[Meep, on r2SCAN with the gap of HSE06] Fe2GeS4 [P-42m]: wire-grid PER at 193 nm = 34.3 dB, WGP transmittance at 193 nm = 30 %